First-principles data

compound  case  method  shortest bond from adsorbate C to surface Ir [Å]
atomic C adsorbed on Ir(211) precovered with 9.1 CO per nm²  1.09 nm² cell  rev-vdW-DF2  2.00